{"formula": "rutile GeO2", "sg": "P42/mnm", "case": "nickel at the germanium position, charge -1, spin 1/2, about D2h symmetry", "xc": "DD-PBE0 on HSE06 geometries", "net spin on all the Ge atoms [electrons]": 0.01, "net spin on all the Ni atoms [electrons]": 0.90, "net spin on all the O atoms [electrons]": 0.09}
{"formula": "HfZrO4", "sg": "Pc", "case": "La on Zr's site next to interstitial H, polar orthorhombic phase, Hf and Zr in alternate (001) planes, charge -1, spin 1/2, about C1 symmetry, nucleus: H with 1 O at 0.97 Å, 1 Hf at 2.36 Å, 1 Zr at 2.43 Å and 1 La at 2.94 Å, part of the defect, 2.43 Å from the atom with the most spin", "xc": "DFT-HSE06", "remark": "this charge is never the stable one", "principal ¹H hyperfine value (smallest in size) [MHz]": 2.24, "principal ¹H hyperfine value (middle in size) [MHz]": 2.52, "principal ¹H hyperfine value (largest in size) [MHz]": 9.79}
{"formula": "alpha-quartz SiO2", "case": "gallium at the silicon position next to tin at the silicon position, in its lowest form at each charge", "xc": "DFT-HSE06", "remark": "the pair may not be bound; not checked against measurements", "relaxation volume (charge -1, Fermi level at the valence band top) [Å³]": 22.3, "relaxation volume (charge -1, Fermi level at the conduction band bottom) [Å³]": 5.5, "slope of the formation energy with tensile biaxial strain in the (001) plane (charge -1, Fermi level at the valence band top) [meV/%]": -98, "slope of the formation energy with tensile strain under uniaxial stress along [100] (charge -1, Fermi level at the valence band top, minimum over orientations) [meV/%]": -73, "slope of the formation energy with tensile strain under uniaxial stress along [100] (charge -1, Fermi level at the valence band top, maximum over orientations) [meV/%]": -23}
{"formula": "vapor-phase oxidative addition (OA) step IrCl(CO)3 + CH3CH2I → Ir(C2H5)ClI(CO)3", "xc": "transition-state theory with Eckart tunneling on r²SCAN-D4//ωB97X-D3(BJ)", "remark": "the same calculation in ωB97M-V missed its lab check on rates; may be far slower at low pressure; backside and radical paths weren't searched", "log10 of the rate constant in cm³ molecule⁻¹ s⁻¹ (100 °C, high-pressure limit)": -32.5, "log10 of the rate constant in cm³ molecule⁻¹ s⁻¹ (200 °C, high-pressure limit)": -28.8, "log10 of the rate constant in cm³ molecule⁻¹ s⁻¹ (300 °C, high-pressure limit)": -26.4, "log10 of the rate constant in cm³ molecule⁻¹ s⁻¹ (400 °C, high-pressure limit)": -24.7}
{"formula": "a-InGaZnO4 surface at a coverage of 6.9 OH/nm²", "case": "band of the umbrella of CH3 bonded to Ga (one mode per cell) at the reacting site after the step O-GaMe2* + H2O → O-GaMe(OH)* + CH4 (earlier: GaMe3 binds at O-H and loses Me as CH4), 1.2 nm² cell", "xc": "rev-vdW-DF2", "remark": "such values missed their lab check in r2SCAN+rVV10; one small patch, and a learned potential made the glass; the product may have lower forms", "harmonic wavenumber [cm-1]": 1189}
{"formula": "orthorhombic Hf0.5Zr0.5O2 between W(001) electrodes with 6.0 more O per nm²", "case": "W atom (bonded to 1 H at 1.84 Å and 11 W at 2.67 to 3.19 Å; bonded to the added H; 3.2 Å into the electrode from the electrode's outer plane that the polarization points away from) at interstitial H (3.1 Å into the electrode from the electrode's outer plane that the polarization points away from) in a stack", "xc": "r²SCAN ΔSCF", "remark": "atoms' shifts narrowly missed their lab check; one small model of the interface; the stack has a lower, rebuilt form", "core-level W 4f binding-energy shift (relative to the same atom without the defect) [eV]": 0.07}
{"formula": "hydroxylated bixbyite In2O3(111) (3.4 bridging OH nm⁻²)", "case": "reaction O-H* + InCl3 → O-InCl2* + HCl (first ligand exchange), 1.78 nm² cell", "xc": "HSE06-D3(BJ)//r²SCAN+rVV10", "remark": "r2SCAN+rVV10 missed its lab check on barriers; a barrierless path may exist; a higher saddle may lie on the way; the saddle may be that of another motion", "activation barrier (from the adsorbed state) [eV]": 1.74, "transition-state energy (relative to the separated reactants) [eV]": -1.07, "overall barrier (largest rise from any state to a later one, desorption included) [eV]": 2.24}
{"formula": "hydroxylated monoclinic ZrO2(-111), with 4.5 bridging OH per nm²", "case": "surface O atom (bonded to 3 Zr, and to Zr of the adsorbate; 1.1 Å below the adsorbate-free surface's top heavy atom) beside the adsorbed product of the step O-H* + ZrBr4 → O-ZrBr3* + HBr, coverage 0.75 per nm²", "xc": "r²SCAN on r²SCAN+rVV10 geometries", "remark": "the product may have lower forms", "Bader charge of O (ground state) [e]": -1.33, "Bader charge of O (with the core hole, counting its charge) [e]": -0.83}
{"formula": "In-Ga-Zn oxide (amorphous, 2:1:3 metal atomic ratio)", "case": "Zn atom (bonded to 4 O; 3.57 Å from the defect) at an O vacancy (charge 0; the missing O was bonded to 2 In and 2 Zn; nearest metals Zn at 1.4 Å, In at 1.8 Å, Zn at 1.9 Å, In at 2.5 Å and In at 3.5 Å)", "xc": "HSE06 on r²SCAN geometries", "remark": "such values missed their lab check; a learned potential made the glass", "quadrupole coupling C_Q of ⁶⁷Zn [MHz]": -19.4}
{"formula": "crystalline silicon (Fd-3m) with 7.7×10²⁰ cm⁻³ of beryllium impurities occupying 1.56% of the lattice sites", "case": "periodic array of neutral dopants, at the undoped r2SCAN lattice", "xc": "DFT-r2SCAN", "mean linear lattice strain if the cell were freed [%]": -0.174, "linear lattice strain per dopant density [Å³]": -2.24}
{"formula": "CH3NH* → CH2NH* + H* on the Mo/Si-terminated (110) surface of tetragonal MoSi2", "xc": "optB88-vdW//rev-vdW-DF2", "remark": "the same calculation in rev-vdW-DF2 missed its lab check", "activation barrier from the adsorbed reactant [eV]": 1.03}
{"formula": "solid Cr(C10H14O)(CO)3 (C10H14O has SMILES CCOCCc1ccccc1)", "case": "molecular crystal, space group P21/c, 4 formula units per primitive cell", "xc": "rev-vdW-DF2", "remark": "this method missed its lab check on differences between like compounds; this functional's sublimation energies depend on the pseudopotentials", "static sublimation energy (no vibrations) [kJ/mol]": 125.7, "sublimation enthalpy at 298 K [kJ/mol]": 120.1, "energy to separate the crystal into unrelaxed molecules [kJ/mol]": 133.9, "energy change of a free molecule on relaxing from its shape in the crystal [kJ/mol]": -8.2}